HSE06 run on Ga4PAs2Sb [Pm], -3.6% biaxial strain in the (001) plane (remark: doubtful: the step to a band edge, which was taken from another method's bands, may not hold here) finished: computed minimum vertical band gap = 0.614 eV